First-principles data

| compound | space group | system | theory | magnetic moment [μB/atom] |
|---|---|---|---|---|
| cubic BaSrNiWO6 | F-43m, No. 216 | - | r²SCAN | 0.2 |
| trigonal CsVMo2O8 | P-3m1, No. 164 | under 2 GPa | HSE03 | 0.2 |
| tetragonal La2ScFeO6 | P4/mmm, No. 123 | under 9 GPa | PBE | 0.2 |
| Fe3Pt4Ni5 | Pmmm | +2.4% uniaxial strain along [001] | PBEsol | 1.1 |